Calculated properties

ordered Zn₀.₇₅Hg₀.₂₅Se [Pmm2], Pmm2 site ordering by SevenNet-0 (machine-learned potential) → volume 25.3 Å³/atom
ordered Si₀.₅Sn₀.₅ [F-43m] by DFT (r2SCAN) → energy of formation 0.15 eV/atom
GeSi₅ [P3m1], ε_[11-20] = -2.4%, uniaxial by DFT (LDA) → volume 19.8 Å³/atom
As₂SSe₂ [R-3m], at 2 GPa by HSE06+D3(BJ) → calculated band gap 0.51 eV; vs lab value: As2SSe2 (amorphous) at ambient pressure: optical gap = 1.62 eV (298 K, photon energy where absorption coefficient is about 8 cm-1, optical transmission)
SiGe4C3 [I-42m], +4.5% biaxial strain in the (100) plane, other dimensions held by DFT-PBEsol → energy relative to the unstrained cell 53.16 meV/atom, mean in-plane stress, positive in tension 12.37 GPa
Os₂Sb₂TeS [P-1], ε_[010] = -3.6%, uniaxial by BLYP → calculated smallest direct gap 0.836 eV
YbCo₂O₄ [P2/m] by DFT (r2SCAN) (remark: 4f moments left out) → net moment 0.00 μB/atom
AsIn₂AlO₆ [R3] by HSE12s → calculated band gap 3.41 eV
Mn2Ni3 [R-3m], -3.6% biaxial strain in the (10-10) plane by DFT-PBEsol → volume 9.9 Å³/atom
Ni₃PtAg₅ [Imm2], moments aligned ferromagnetically by optB86b-vdW → density of states within about 0.4 eV of the Fermi level 0.996 states/eV per atom, spin polarisation near the Fermi level -27.89 %, largest spin moment on one atom 0.345 μB
zircon LuVO₄ by DFT (r2SCAN) → lattice constant a 7.033 Å, lattice constant c 6.230 Å, density 6.248 g/cm³, mean distance to the nearest neighbour 1.800 Å, shortest distance from V to its first shell of neighbours 1.710 Å, longest distance from V to its first shell of neighbours 1.710 Å; vs lab value: a = 7.026, c = 6.231 Å (zircon), density = 6.23 g/cm³ (zircon type)
TiS₂, 2D sheet, in the HfS₂ lattice by DFT (LDA) → electron affinity 5.88 eV
SrCa₃MgIn₃ [R-3m], ordered, space group R-3m, 50% unlike pairs by DFT (r2SCAN) → density 3.985 g/cm³, mean distance to the nearest neighbour 3.347 Å, lattice constant a 5.533 Å, lattice constant c 54.39 Å
SrPdS2O [Cmcm] by hybrid DFT (HSE06) → density of states within about 0.2 eV of the Fermi level 0.308 states/eV per atom
Sr2CuWO6 [I4/m], -0.75% biaxial strain in the (100) plane by DFT (r2SCAN) → calculated band gap 0.00 eV
HfCo₂Sn [P4₂/mmc], (110)-layered antiferromagnetic order by DFT-PBEsol → density of states within about 0.4 eV of the Fermi level 0.893 states/eV per atom, largest spin moment on one atom 0.000 μB, energy relative to the ferromagnetic start -1.10 meV per Co atom
Ti₃NbSe₃Te₅ [P3m1] by hybrid DFT (HSE06) (remark: doubtful: it includes the strain energy of another functional's geometry) → energy of formation -0.85 eV/atom
Ta₃VMn₄Co₈ [Pm-3m], +1.5% biaxial strain parallel to (111) by rMS-RPBEl → density of states within about 0.4 eV of the Fermi level 0.508 states/eV per atom, spin polarisation near the Fermi level 64.40 %, largest spin moment on one atom 3.515 μB
Sc4GeTe3 [Cmmm], P2/m order by MACE-MPA-0 (machine-learned potential) → volume 24.7 Å³/atom
GeHfO₃ [Pm-3m], at 9 GPa by DFT-PBEsol → calculated smallest direct gap 1.818 eV
Nb6AlIn [Pm-3] by DFT (r2SCAN) → volume 18.0 Å³/atom
ZrSi3C2Ge2 [Cm], at 1.5 GPa by DFT (r2SCAN) → density of states within about 0.2 eV of the Fermi level 0.121 states/eV per atom
InSiTe₃, 2D sheet, -3% equibiaxial in-plane strain by HSEsol → ionization energy 5.47 eV
HgN₃ [P2₁/c], at 0.5 GPa by r2SCAN+D3(BJ) → hole mass (harmonic mean over directions) 0.732 m_e